Computed values

rhombohedral BSe in R-3m, rhombohedral, ε_biax = -2% in the (0001) plane
functional: PBEsol on HSE06 bands with spin–orbit coupling
electron mobility at 300 K (mean over directions): 612.1 cm²/(V s)
electron mobility at 300 K (in the strained plane, on average): 664.1 cm²/(V s)
electron mobility at 300 K (normal to the strained plane): 508.0 cm²/(V s)
hole mobility at 300 K (in the strained plane, on average): 127.3 cm²/(V s)

trigonal B3P2Sb in P3m1, trigonal, ε_biax = +0.75% in the (0001) plane
functional: PBEsol on HSE06 bands with spin–orbit coupling
electron mobility at 300 K (mean over directions): 673.8 cm²/(V s)
electron mobility at 300 K (in the strained plane, on average): 714.8 cm²/(V s)
electron mobility at 300 K (normal to the strained plane): 591.9 cm²/(V s)
hole mobility at 300 K (mean over directions): 1937 cm²/(V s)
hole mobility at 300 K (in the strained plane, on average): 2578 cm²/(V s)
hole mobility at 300 K (normal to the strained plane): 655.4 cm²/(V s)

wurtzite ZnS in P63mc, -3% uniaxial strain along [1-100]
functional: PBEsol on HSE06 bands with spin–orbit coupling
electron mobility at 300 K (mean over directions): 447.8 cm²/(V s)
electron mobility at 300 K (along the stress): 419.4 cm²/(V s)
electron mobility at 300 K (across the stress, on average): 462.0 cm²/(V s)
hole mobility at 300 K (mean over directions): 61.96 cm²/(V s)
hole mobility at 300 K (along the stress): 117.4 cm²/(V s)
hole mobility at 300 K (across the stress, on average): 34.23 cm²/(V s)
observed: unstrained ZnS (phase not stated): hole mobility 10 cm²/(V s) (300 K, high-purity); unstrained ZnS (zincblende, F-43m): electron mobility 0.014 m²/(V s) (293 K)

orthorhombic KAlH2 in Cmcm, orthorhombic
functional: PBEsol on HSE06 bands with spin–orbit coupling
electron mobility at 300 K (mean over directions): 70.90 cm²/(V s)
hole mobility at 300 K (mean over directions): 12.88 cm²/(V s)

hexagonal MoN2 in P-6m2, hexagonal
functional: PBEsol on HSE06 bands with spin–orbit coupling
electron mobility at 300 K (mean over directions): 851.5 cm²/(V s)
electron mobility at 300 K (in the basal plane): 995.4 cm²/(V s)
electron mobility at 300 K (along c): 563.8 cm²/(V s)
hole mobility at 300 K (mean over directions): 3052 cm²/(V s)
hole mobility at 300 K (in the basal plane): 1990 cm²/(V s)
hole mobility at 300 K (along c): 5176 cm²/(V s)

cubic LiNbOsPb in F-43m, cubic
functional: PBEsol on HSE06 bands with spin–orbit coupling
electron mobility at 300 K (mean over directions): 123.4 cm²/(V s)
hole mobility at 300 K (mean over directions): 123.7 cm²/(V s)

GaAlB2N4 in Pm, -3% biaxial strain in the (010) plane
functional: PBEsol on HSE06 bands with spin–orbit coupling
electron mobility at 300 K (mean over directions): 148.6 cm²/(V s)
electron mobility at 300 K (in the strained plane, on average): 95.32 cm²/(V s)
electron mobility at 300 K (normal to the strained plane): 255.0 cm²/(V s)
hole mobility at 300 K (mean over directions): 81.61 cm²/(V s)
hole mobility at 300 K (in the strained plane, on average): 38.22 cm²/(V s)
hole mobility at 300 K (normal to the strained plane): 168.4 cm²/(V s)

tetragonal LiZnPSe4 in I-4, tetragonal
functional: PBEsol on HSE06 bands with spin–orbit coupling
electron mobility at 300 K (mean over directions): 21.44 cm²/(V s)
electron mobility at 300 K (in the basal plane): 18.94 cm²/(V s)
electron mobility at 300 K (along c): 26.43 cm²/(V s)
hole mobility at 300 K (mean over directions): 27.96 cm²/(V s)
hole mobility at 300 K (in the basal plane): 29.12 cm²/(V s)
hole mobility at 300 K (along c): 25.66 cm²/(V s)

orthorhombic Al2NP in Pmc2_1, orthorhombic, uniaxial [010] strain of -1.5%
functional: PBEsol on HSE06 bands with spin–orbit coupling
electron mobility at 300 K (mean over directions): 797.5 cm²/(V s)
electron mobility at 300 K (along the stress): 734.1 cm²/(V s)
electron mobility at 300 K (across the stress, on average): 829.2 cm²/(V s)
hole mobility at 300 K (mean over directions): 110.0 cm²/(V s)
hole mobility at 300 K (along the stress): 11.17 cm²/(V s)
hole mobility at 300 K (across the stress, on average): 159.5 cm²/(V s)

trigonal ordered Ga0.5Al0.5P in P3m1, trigonal, uniaxial [11-20] strain of +2%
functional: PBEsol on HSE06 bands with spin–orbit coupling
electron mobility at 300 K (mean over directions): 334.4 cm²/(V s)
electron mobility at 300 K (along the stress): 583.5 cm²/(V s)
electron mobility at 300 K (across the stress, on average): 209.9 cm²/(V s)
hole mobility at 300 K (mean over directions): 270.0 cm²/(V s)
hole mobility at 300 K (across the stress, on average): 334.9 cm²/(V s)

Mg3CdO4 in Cmmm
functional: PBEsol on HSE06 bands with spin–orbit coupling
electron mobility at 300 K (mean over directions): 225.0 cm²/(V s)

rhombohedral ordered Mg0.5Cd0.5S0.5Te0.5 in R3m, rhombohedral
functional: PBEsol on HSE06 bands with spin–orbit coupling
remark: doubtful
electron mobility at 300 K (mean over directions): 350.0 cm²/(V s)
electron mobility at 300 K (in the basal plane): 335.0 cm²/(V s)
electron mobility at 300 K (along c): 379.9 cm²/(V s)
electron mobility at 300 K (in the strained plane, on average): 335.0 cm²/(V s)
electron mobility at 300 K (normal to the strained plane): 379.9 cm²/(V s)
hole mobility at 300 K (mean over directions): 88.21 cm²/(V s)